At the LAK + Landauer transport level, Ag segregated at the fcc Ir Σ5 (210)[001] symmetric tilt GB (substitutional solute on the Ir site, 3.03 atoms nm⁻²) (remark: the same calculation in r2SCAN missed its lab check on pure metals' clean boundaries; may not be converged) shows a RA_doped − RA_clean of 0.155 fΩ m², a specific resistance of 0.639 fΩ m², an average probability of electron reflection of 56.3 % and a Landauer conductance per unit area of 0.8811 ×10¹⁵ S/m².

According to PBEsol + Landauer transport, Ag at the Σ13 (320)[001] symmetric tilt grain boundary in fcc Cu (substituting for Cu, 4.34 solute atoms per nm²) (remark: the same calculation in r2SCAN missed its lab check on pure metals' clean boundaries; may not be converged) has a RA_doped − RA_clean of 0.052 fΩ m², a specific resistance of 0.168 fΩ m², an average probability of electron reflection of 16.4 % and a Landauer conductance per unit area of 0.9754 ×10¹⁵ S/m².

According to LAK + Landauer transport, interstitial N impurity at the asymmetric Σ75 grain boundary (3 $\bar{4}$ 0)/(2 $\bar{1}$1 10) of bcc Mo, misorientation angle 52.2° (ML-potential energy ranking 18 of 147 (1 = lowest energy), solute loading 0.67 atoms per nm²) (remark: the same calculation in r2SCAN missed its lab check on pure metals' clean boundaries) has a RA_doped − RA_clean of 0.037 fΩ m², a specific resistance of 1.04 fΩ m², a R̄ (incident from (3 $\bar{4}$ 0) grain) of 54.4 %, a R̄ (incident from (2 $\bar{1}$1 10) grain) of 53.7 % and a Landauer conductance per unit area of 0.5221 ×10¹⁵ S/m².

According to LAK + Landauer transport, Cu substituting for Ni at the Σ5 (310)[001] symmetric tilt grain boundary in CsCl-type NiAl (1.29 solute atoms per nm²) (remark: the same calculation in r2SCAN missed its lab check on pure metals' clean boundaries; may not be converged) has a RA_doped − RA_clean of 0.001 fΩ m², a specific resistance of 0.595 fΩ m², an average probability of electron reflection of 37.3 % and a Landauer conductance per unit area of 0.6262 ×10¹⁵ S/m².

According to r²SCAN + Landauer transport, Mn at the (11-21)[1-100] symmetric tilt grain boundary in hcp Ru (substituting for Ru, 2.39 solute atoms per nm²) (remark: this method missed its lab check on pure metals' clean boundaries; the functionals differ widely on the added resistance; what a magnetic solute adds depends strongly on the functional; may not be converged) has a RA_doped − RA_clean of 0.086 fΩ m², a specific resistance of 0.482 fΩ m², an average probability of electron reflection of 43.1 % and a Landauer conductance per unit area of 0.8933 ×10¹⁵ S/m².

At the r²SCAN + Landauer transport level, Si-decorated Σ11 (113)[1$\bar{1}$0] STGB of FCC Rh (substitutional solute on the Rh site, 8.35 atoms nm⁻²) (remark: this method missed its lab check on pure metals' clean boundaries; the solute changed the boundary's structure; may not be converged) shows a RA_doped − RA_clean of 0.332 fΩ m², a specific resistance of 0.526 fΩ m², an average probability of electron reflection of 55.3 % and a Landauer conductance per unit area of 1.052 ×10¹⁵ S/m².

At the LAK + Landauer transport level, Ti on the Ru site at the Σ3 (111)[1$\bar{1}$0] symmetric tilt grain boundary of CsCl-type RuAl (areal solute density 6.49 atoms/nm²) (remark: the same calculation in r2SCAN missed its lab check on pure metals' clean boundaries; may not be converged) shows a RA_doped − RA_clean of 4.12 fΩ m², a specific resistance of 5.65 fΩ m², an average probability of electron reflection of 88.7 % and a Landauer conductance per unit area of 0.1570 ×10¹⁵ S/m².

At the PBEsol + Landauer transport level, Sn substituting for Ti at the (011) twin boundary in C54 TiSi2 (3.53 solute atoms per nm², with a the shortest axis and c the longest) (remark: the same calculation in r2SCAN missed its lab check on pure metals' clean boundaries; may not be converged) shows a RA_doped − RA_clean of 1.26 fΩ m², a specific resistance of 2.04 fΩ m², an average probability of electron reflection of 55.5 % and a Landauer conductance per unit area of 0.2717 ×10¹⁵ S/m².